Calculated properties

gaseous HCl⁺, doublet, cation of: hydrogen chloride
functional: ωB97X-D3(BJ)
Hirshfeld charge of the chlorine atom: 0.73 e
Hirshfeld charge of the hydrogen atom: 0.27 e
Hirshfeld spin population on the Cl atom: 0.98
Hirshfeld spin population on the H atom: 0.02